AlN (wurtzite), Gd content 33.3% of cation sites, (0001) film, εxx = εyy = -2%, single SQS cell (Al32Gd16N48) / GGA-PBEsol (remark: the same calculation in r2SCAN+rVV10 missed its lab check) / k_t²: 6.1 %
amorphous HfO2 surface with an OH density of 6.7 nm⁻², reaction MoO2Cl2 → MoO2Cl* + Cl* at a full inhibitor layer of aniline (bound by aniline + OH* → C6H6N* + H2O; 4.2 per nm²), simulation cell cross-section 1.19 nm² / HSE06-D3(BJ)//r²SCAN+rVV10 (remark: not checked against measurements; in the adsorbed product the ligand only bridges to the surface; one patch of a glass that a learned potential made) / energy change of reaction from isolated reactants to adsorbed products: 0.22 eV